HSE06 (relaxed in HSE06) + transition-state theory with r2SCAN prefactors gives interstitial H in amorphous Ga-Zn oxide (Ga:Zn = 5:1) (174-atom sample no. 6) (remark: a learned potential made the glass; the activation energy is too high, to judge by measurements) a log₁₀(D / cm² s⁻¹) at 100 °C for EF = E_CBM, including trapping at q = -1 of -24.3, a log₁₀(D / cm² s⁻¹) at 200 °C for EF = E_CBM, including trapping at q = -1 of -19.4 and a log₁₀(D / cm² s⁻¹) at 300 °C for EF = E_CBM, including trapping at q = -1 of -16.1.

rev-vdW-DF2 gives the band of the O-H stretch of hydrogen-bonded OH bonded to Ge (the lower in wavenumber of 2 such; one mode per cell) at the reacting site after the step Ge-O-H* + Hf(NMe2)4 → Ge-O-Hf(NMe2)3* + HNMe2 (earlier: GeCl4 binds at O-H and loses Cl as HCl, then H2O replaces the grafted group's Cl with OH, releasing HCl (three times)) on SiO2(101) (α-cristobalite, 4.9 single silanols/nm²) (1.6 nm² cell) (remark: such values missed their lab check in r2SCAN+rVV10; the product may have lower forms) an ω_harm of 2937 cm⁻¹.